{"compound": "monoclinic CHKN4O", "space_group": "P21/c", "method": "r²SCAN+rVV10", "shortest N–H distance [Å]": 1.05, "shortest C–O distance [Å]": 1.26, "N–N nearest-neighbor distance [Å]": 1.30, "shortest K–O distance [Å]": 2.69}
{"compound": "CaNi2Al5", "space_group": "Immm", "method": "DFT (r2SCAN)", "atomic volume [Å^3/atom]": 16.6}